Simulation summary

Formula; Case; Functional; Remark; Energy of the transition state less that on the clean surface, both relative to the gas [eV]
Si2H6* → SiH3SiH2* + H* on Si-terminated PtSi(011) (b < a < c) with 15.8 Si nm⁻² preadsorbed; 1.58 nm² cell; optB88-vdW//rev-vdW-DF2; "the same calculation in rev-vdW-DF2 missed its lab check on clean surfaces' barriers; the search may have missed a lower arrangement of the layer; the clean surface was searched harder than the layer"; 0.34